DFT (LDA) predicts that CsRbSnI6 in P4/nmm, No. 129 has a largest normal-mode wavenumber at the simulation cell's Brillouin-zone center of 159.9 1/cm and a ΔE relative to the F-43m configuration of 0.149 meV/atom.
DFT (r2SCAN) predicts that Zr2PdSi2 in Immm, No. 71 (at a pressure of 1.5 GPa) has a distance from Pd to its farthest first-shell neighbor of 2.429 angstrom and a relative volume variation of -0.916 %.